Simulation summary

r2SCAN+rVV10 gives a cluster of 4 aluminum atoms on a silanized, (101)-oriented α-cristobalite SiO₂ substrate with 2.4 trimethylsilyloxy and 2.4 OH groups per square nanometre (most stable of the structures adsorbed flat) (remark: the flat form isn't level) a shortest Al-Al distance in the cluster of 2.54 angstrom, a d_min to surface H of 3.26 angstrom, a Bader net charge on the supported cluster (positive = electron-deficient) of 0.08 e, a net spin magnetization of the cluster by Hirshfeld partitioning of 2.0 μB and a cluster/support interaction energy with the isolated cluster kept at its adsorbed geometry (positive for attraction) of 0.33 eV.